First-principles data

We ran N12 on Co₁₀NiPtAl₄ in Imm2 (remark: doubtful: it includes the strain energy of another functional's geometry) and found that its enthalpy of mixing ΔH_mix from the Amm2 end members Co₅NiAl₂ and Co₅PtAl₂ is 2.728 meV/atom.